With r2SCAN meta-GGA, we obtain for PrAgAl2 [R-3m] a shortest Ag–Al distance of 2.72 Å, a shortest Pr–Al distance of 3.25 Å and a shortest Pr–Ag distance of 3.27 Å.

Calculations on needle-like strontium hafnium selenide [Pnma] with r2SCAN+rVV10 yield a heat of formation of -1.9 eV atom⁻¹.

With r2SCAN+rVV10 shifted to the HSE06 gap, we obtain for Ba2InSbO [P2_1/m] a theoretical absorption onset energy minus bandgap of 0.16 eV, a photon energy hν at the 10 per micron onset of direct absorption of 1.64 eV, a 589 nm absorption coefficient due to k-conserving transitions of 23 per μm and a limiting efficiency of a 0.5-micrometre-thick solar cell based on the direct absorption spectrum of 14.2 %.

With r2SCAN meta-GGA, we obtain for Mg2ZrNbN4 [P2/m] a real relative permittivity (n² − k²) at 633 nm of 4.6 and an imaginary relative permittivity (2nk) at 633 nm of 0.38.

With r2SCAN+rVV10, we obtain for La2I5 [P2_1/m] an elastic stiffness C11 of 24.4 GPa, an elastic stiffness C12 of 14.2 GPa, an elastic stiffness C13 of 13.6 GPa, an elastic stiffness C22 of 43.6 GPa, an elastic stiffness C23 of 16.8 GPa and an elastic stiffness C33 of 38.2 GPa.

Calculations on Co2Sn3 [R-3c] with r2SCAN meta-GGA yield an average Bader volume of Co of 14.6 Å³ and an average Bader volume of Sn of 22.6 Å³.

With r2SCAN meta-GGA, we obtain for Sc2Pt3Si5 [Ibam] a Drude plasma frequency of 2.55 eV, a Fermi velocity v_F (rms) of 4.03 ×10⁵ m/s, a product of resistivity and mean free path of 33.0 ×10⁻¹⁶ Ω m², a smallest principal plasma frequency of 1.80 eV, a maximum plasma energy ħω_p of 2.99 eV and a product of resistivity and electron mean free path along the most favourable axis of 25.5 ×10⁻¹⁶ Ω m².

Calculations on ScMoRh6 [P4/mmm] with r2SCAN meta-GGA yield a Sc 3d electron count per atom (filled states) of 1.8, a DOS-weighted average of E − E_F over occupied Sc 3d states of -2.57 eV, a Mo 4d electron count per atom (filled states) of 5.0, a DOS-weighted average of E − E_F over occupied Mo 4d states of -3.22 eV, a Rh 4d electron count per atom (filled states) of 8.2 and a DOS-weighted average of E − E_F over occupied Rh 4d states of -2.87 eV.